| crystal | space group | case | method | result | expt. |
|---|---|---|---|---|---|
| Mg2Ni2Sn | P-3m1, no. 164 | - | r2SCAN+rVV10 | elastic shear modulus 47 GPa; Young's modulus (Y) 120 GPa | - |
| HoAl3Cl12(10-10) surface | P3112, no. 151 | - | r2SCAN+rVV10 | surface energy γ 0.11 J/m2 | - |
| rhombohedral Al4C3 | R-3m, no. 166 | - | DD-RSH-CAM | theoretical electronic band gap 2.32 eV | band gap = 3.0 eV (approximate value) |
| V8AlC4 | C2/m | - | r2SCAN | cell volume per atom 11.2 Å3/atom | - |
| Dy2PdGa3 | Cm, no. 8 | - | r2SCAN | B0 93 GPa | - |
| Sr2Ti6O11N2 | C2/m, no. 12 | - | r2SCANh | theoretical smallest direct band-gap energy Eg,dir 3.30 eV; theoretical Eg (with SOC) 3.28 eV; D_calc 4.28 g cm⁻³; energy above the lowest-energy combination of other phases 36 meV per atom | - |
| TiW7 | P4/mmm | (111) surface | r2SCAN+rVV10 | surface energy γ 4.18 J/m2 | - |
| Ag2ZnGeTe4(101) surface | I-4, no. 82 | - | r2SCAN | surface energy γ 0.29 J/m2 | - |
| Zr3TaC4 | R-3m, no. 166 | - | r2SCAN | D_calc 8.33 g cm⁻³; energy above the lowest-energy combination of other phases 12 meV per atom; cohesive energy 7.88 eV/atom; total DOS at the Fermi energy 0.23 per eV per atom | - |
| ZnMo2O7 | P21 | - | r2SCAN | B0 15 GPa | - |
| TlGaSi2O6 | I41/a, no. 88 | temperature: 300 | Boltzmann equation in r2SCAN | mean relative spectral width of the phonon modes at room temperature from Boltzmann transport theory at the r²SCAN level 11.36 % | - |
| Ag2In2GeS6 | Cc | - | r2SCAN+rVV10 | elastic shear modulus 18 GPa; Young's modulus (Y) 47 GPa | - |
| SrAg2GeS4 | I222, no. 23 | - | r2SCAN | ΔEf -0.89 eV/atom | - |
| Hf3SiN2 | P63/mmc, no. 194 | spin-orbit: if heavy | Ziman's formula (on r2SCAN's electron-phonon coupling, with PBEsol's spin-orbit correction) | relative increase in electron-phonon resistivity with temperature at room temperature in r²SCAN (spin-orbit correction included, if any) 0.395 % per K | - |
| orthorhombic LaGaO3 | - | - | Boltzmann equation in r2SCAN | proportion of κL due to wave-like phonon tunnelling at room temperature (Boltzmann equation, r2SCAN) 12.51 %; lattice thermal conductivity anisotropy ratio κ_max/κ_min at room temperature (BTE, r2SCAN) 1.38; lattice thermal conductivity along the least conductive direction at room temperature (r2SCAN) 3.94 W/mK; mean relative spectral width of the phonon modes at room temperature from Boltzmann transport theory at the r²SCAN level 3.02 %; mean κ_lat at room temperature obtained by solving the phonon Boltzmann equation with r2SCAN force constants 4.78 W/mK | - |
| MnIrBr6 | C2/m, no. 12 | - | r2SCAN | TDDFT absorption depth at 30.4 nm 67.7 nm; TDDFT absorption depth at 58.4 nm 12.2 nm; reflectance at a wavelength of 30.4 nm from time-dependent density functional theory 0.38 %; reflectance at a wavelength of 58.4 nm from time-dependent density functional theory 8 % | - |